- RhFeNi<sub>2</sub>O<sub>6</sub> in #146, neutral iron on the rhodium site (Fe<sub>Rh</sub>), 40-atom supercell: DFT (r2SCAN) total spin magnetic moment of the cell 33 Bohr magnetons, largest single-site spin moment (m<sub>max</sub>) 3.964 Bohr magnetons
- Ta<sub>4</sub>Ga<sub>2</sub>N in #55, neutral missing nitrogen atom (v<sub>N</sub>), 28-atom simulation cell, with respect to the elemental phases: DFT (r2SCAN) defect formation enthalpy ΔH<sub>f</sub> 3.77 eV
- H<sub>4</sub>MnSOCl<sub>2</sub> in #5: r²SCAN+D3(BJ) average bond length from O to its 2 closest atoms 0.971 angstrom, average bond length from S to its 2 closest atoms 1.347 angstrom
- Pt<sub>2</sub>AgGa<sub>2</sub> in #127, neutral platinum on the silver site (Pt<sub>Ag</sub>), 30-atom simulation cell, with respect to the elemental phases: r²SCAN+SOC (remark: doubtful: it includes the strain energy of another functional's geometry) defect formation enthalpy ΔH<sub>f</sub> 0.05 eV